Computed values

Pt(MeCp)Me3 adsorbed on bare cubic TaN(100), distorted, 0.65 intact molecules per nm²; r2SCAN+rVV10 (remark: partly dissociated, with a bond stretched by over 18%; the thin slab distorts; the surface is metastable, as it has a lower form); shortest adsorbate–surface C–Ta distance: 2.32 angstrom; shortest adsorbate–surface Pt–Ta distance: 2.65 angstrom; shortest adsorbate–surface H–Ta distance: 2.26 angstrom; largest change in Pt-C bond length on adsorption: 1.592 angstrom; largest change in carbon-carbon bond length on adsorption: -0.059 angstrom; largest change in C-H bond length on adsorption: 0.026 angstrom